Crystal	Space group	System	Functional	Remark	Result
Sc2MnRh5B2 (scandium manganese rhodium boride)	P4/mbm, No. 127	-	DFT (PBEsol)	not the ground state	average DOS within approximately ±0.4 eV of the Fermi level 0.447 states/eV per atom; spin polarization around the Fermi energy 35.79 %; maximum site-projected spin moment 3.555 μB
ordered Ge0.75Si0.25C	Pm, No. 6	substitutional Ga impurity at the Si site, site fraction 1/4	r²SCAN+D3(BJ)	-	average DOS within approximately ±0.4 eV of the Fermi level 0.227 states/eV per atom
ordered GaSb0.75As0.25	Cm, No. 8	-	rev-vdW-DF2	-	average DOS within approximately ±0.4 eV of the Fermi level 0.057 states/eV per atom
SnGe5 (tin germanide)	P-3m1, No. 164	-	DFT-LDA	doubtful	average DOS within approximately ±0.4 eV of the Fermi level 0.124 states/eV per atom